DFT results

Task: estimate the PBEsol on rescaled r²SCAN geometries result for an isolated 1.15 nm thick (100) slab of ZrN [Fm-3m, cubic] (conduction along [011] at 300 K, 5 atomic planes thick) (remark: not checked against measurements).
Answer: ballistic conductance per width (Fermi level shifted by -0.2 eV) 14.7 G₀/nm, ballistic conductance per width (Fermi level shifted by -0.1 eV) 15.2 G₀/nm, ballistic conductance per width (Fermi level shifted by +0.1 eV) 15.6 G₀/nm and ballistic conductance per width (Fermi level shifted by +0.2 eV) 15.6 G₀/nm

Q: What does RPBE on rescaled r²SCAN geometries give for an isolated 0.24 nm thick (111) slab of Al3Sc [Pm-3m, cubic] (1 ML, T = 300 K, I ∥ [10-1]) (remark: not checked against measurements)?
A: The ballistic conductance per width (Fermi level shifted by -0.2 eV) is 3.80 G₀/nm, the ballistic conductance per width (Fermi level shifted by -0.1 eV) is 3.17 G₀/nm, the ballistic conductance per width (Fermi level shifted by +0.1 eV) is 1.67 G₀/nm and the ballistic conductance per width (Fermi level shifted by +0.2 eV) is 1.64 G₀/nm.

Q: What does RPBE on rescaled r²SCAN geometries give for an isolated 0.31 nm thick (111) slab of CoSi2 [Fm-3m, cubic] ([1-21] transport at 300 K, 3 atomic layers, two Si-terminated surfaces with an as-cut outer Si–Co interlayer distance of 0.77 Å) (remark: not checked against measurements)?
A: The ballistic conductance per width is 4.35 G₀/nm, the ballistic conductance per cross-sectional area is 1.08 ×10¹⁵ S/m², the ratio to the bulk's ballistic conductance per area is 1.36 and the ratio to the bulk's conductivity (at the same constant relaxation time) is 1.48.

Task: estimate the PBEsol on rescaled r²SCAN geometries result for a free-standing 1.17 nm thick (100) film of NbP [I41md] (7 atomic layers, 300 K, current along [010]) (remark: not checked against measurements; functionals differ widely on its moments; very sensitive to the Fermi level).
Answer: ballistic conductance per width 4.03 G₀/nm, ballistic conductance per cross-sectional area 0.269 ×10¹⁵ S/m², ratio to the bulk's ballistic conductance per area 4.17 and ratio to the bulk's conductivity (at the same constant relaxation time) 2.10

Q: What does PBEsol on rescaled r²SCAN geometries give for an isolated 1.73 nm thick (111) slab of NiAl [Pm-3m, cubic] (21 atomic layers, Al-terminated on both sides, T = 300 K, transport along [1-21]) (remark: not checked against measurements)?
A: The ballistic conductance per width is 16.2 G₀/nm, the ballistic conductance per cross-sectional area is 0.722 ×10¹⁵ S/m², the ratio to the bulk's ballistic conductance per area is 0.688 and the ratio to the bulk's conductivity (at the same constant relaxation time) is 0.601.

Q: What does PBEsol + non-self-consistent spin-orbit coupling on rescaled r²SCAN geometries give for a free-standing 1.3 nm thick (0001) film of TaN [P-6m2] (9 atomic layers, both faces Ta-terminated, 300 K, current along [1-100]) (remark: not checked against measurements; functionals differ widely on its moments)?
A: The ballistic conductance per width (Fermi level shifted by -0.2 eV) is 9.81 G₀/nm, the ballistic conductance per width (Fermi level shifted by -0.1 eV) is 8.80 G₀/nm, the ballistic conductance per width (Fermi level shifted by +0.1 eV) is 6.90 G₀/nm and the ballistic conductance per width (Fermi level shifted by +0.2 eV) is 5.64 G₀/nm.

Task: estimate the PBEsol + non-self-consistent spin-orbit coupling on rescaled r²SCAN geometries result for an isolated 2.99 nm thick (100) slab of Nb [Im-3m, cubic] (conduction along [001] at 300 K, 18 atomic planes thick) (remark: not checked against measurements).
Answer: ballistic conductance per width (Fermi level shifted by -0.2 eV) 64.3 G₀/nm, ballistic conductance per width (Fermi level shifted by -0.1 eV) 59.3 G₀/nm, ballistic conductance per width (Fermi level shifted by +0.1 eV) 49.8 G₀/nm and ballistic conductance per width (Fermi level shifted by +0.2 eV) 42.9 G₀/nm

Task: estimate the DFT-PBEsol result for an isolated 1.4 nm thick (110) slab of CoAl [Pm-3m, cubic] (conduction along [001] at 300 K, 7 atomic planes thick) (remark: not checked against measurements).
Answer: ballistic conductance per width 11.2 G₀/nm, ballistic conductance per cross-sectional area 0.621 ×10¹⁵ S/m², ratio to the bulk's ballistic conductance per area 1.28 and ratio to the bulk's conductivity (at the same constant relaxation time) 0.937

Task: estimate the DFT (r2SCAN) result for an isolated 0.68 nm thick (110) slab of WSi2 [I4/mmm, tetragonal] (slab of 3 atomic layers, ordered O adlayer (5.6 atoms/nm²) on the top surface, 300 K, transport along [1-10]) (remark: not checked against measurements).
Answer: ballistic conductance per width (Fermi level shifted by -0.2 eV) 5.90 G₀/nm, ballistic conductance per width (Fermi level shifted by -0.1 eV) 6.86 G₀/nm, ballistic conductance per width (Fermi level shifted by +0.1 eV) 4.44 G₀/nm and ballistic conductance per width (Fermi level shifted by +0.2 eV) 3.45 G₀/nm

Task: estimate the PBEsol on rescaled r²SCAN geometries result for an isolated 1.43 nm thick (100) slab of Cu [Fm-3m, cubic] (conduction along [011] at 300 K, 8 atomic planes thick) (remark: not checked against measurements).
Answer: ballistic conductance per width 21.1 G₀/nm, ballistic conductance per cross-sectional area 1.15 ×10¹⁵ S/m², ratio to the bulk's ballistic conductance per area 0.968 and ratio to the bulk's conductivity (at the same constant relaxation time) 0.889

Task: estimate the PBEsol on rescaled r²SCAN geometries result for an isolated 0.78 nm thick (111) slab of IrAl [Pm-3m, cubic] (9 atomic layers, Al-terminated on both sides, T = 300 K, transport along [10-1]) (remark: not checked against measurements).
Answer: ballistic conductance per width 6.07 G₀/nm, ballistic conductance per cross-sectional area 0.606 ×10¹⁵ S/m², ratio to the bulk's ballistic conductance per area 1.89 and ratio to the bulk's conductivity (at the same constant relaxation time) 1.59

Q: What does PBEsol + non-self-consistent spin-orbit coupling on rescaled r²SCAN geometries give for a free-standing 0.62 nm thick (100) film of Au [Fm-3m] (3 atomic layers, 300 K, current along [001]) (remark: not checked against measurements)?
A: The ballistic conductance per width is 7.80 G₀/nm, the ballistic conductance per cross-sectional area is 0.987 ×10¹⁵ S/m², the ratio to the bulk's ballistic conductance per area is 1.12 and the ratio to the bulk's conductivity (at the same constant relaxation time) is 1.08.

Task: estimate the PBEsol on rescaled r²SCAN geometries result for an isolated 0.22 nm thick (111) slab of Ir [Fm-3m, cubic] (1 ML, T = 300 K, I ∥ [10-1]) (remark: not checked against measurements; the relaxation wasn't fully converged).
Answer: ballistic conductance per width 10.3 G₀/nm, ballistic conductance per cross-sectional area 3.60 ×10¹⁵ S/m², ratio to the bulk's ballistic conductance per area 1.76, ratio to the bulk's conductivity (at the same constant relaxation time) 1.59 and share of the ballistic conductance in the majority spin channel 35 %

Task: estimate the PBEsol + non-self-consistent spin-orbit coupling on rescaled r²SCAN geometries result for an isolated 0.75 nm thick (111) slab of Mo3Al [Pm-3n, cubic] (11 atomic layers, Al-terminated on both sides, T = 300 K, transport along [10-1]) (remark: not checked against measurements).
Answer: ballistic conductance per width 2.24 G₀/nm, ballistic conductance per cross-sectional area 0.233 ×10¹⁵ S/m², ratio to the bulk's ballistic conductance per area 0.483 and ratio to the bulk's conductivity (at the same constant relaxation time) 0.109

Q: What does DFT (r2SCAN) give for an isolated 0.84 nm thick (001) slab of NiSi [Pnma, orthorhombic] (12-atomic-layer slab, both surfaces Si-terminated, unrelaxed spacing of 0.59 Å to the subsurface Ni layer, ordered N adlayer (5.9 atoms/nm²) on the top surface, T = 300 K, transport along [100]) (remark: not checked against measurements)?
A: The ballistic conductance per width is 4.79 G₀/nm, the ballistic conductance per cross-sectional area is 0.445 ×10¹⁵ S/m², the ratio to the bulk's ballistic conductance per area is 0.687 and the ratio to the bulk's conductivity (at the same constant relaxation time) is 0.325.

Q: What does RPBE on rescaled r²SCAN geometries give for an isolated 0.45 nm thick (110) slab of Mo [Im-3m, cubic] (conduction along [1-1-1] at 300 K, 2 atomic planes thick) (remark: not checked against measurements)?
A: The ballistic conductance per width is 10.2 G₀/nm, the ballistic conductance per cross-sectional area is 1.76 ×10¹⁵ S/m², the ratio to the bulk's ballistic conductance per area is 1.44 and the ratio to the bulk's conductivity (at the same constant relaxation time) is 1.15.